Simulation summary

HISS gives NiSrF4 (Cmc21) (remark: not the ground state) a calculated bandgap energy of 7.05 eV.
HSE06 predicts that the Mo_Zr (q = 0) defect (3-fold site) in MoZrCN (P3) (36-atom supercell, elemental reference states) (remark: doubtful: it includes the strain energy of another functional's geometry) has a defect formation energy of 0.95 eV.